Computed values

Q: What does GW (G0W0@PBEsol) give for rhombohedral ordered Mg0.5Zn0.5SnO3 (R3)?
A: The calculated lowest direct bandgap is 4.183 eV.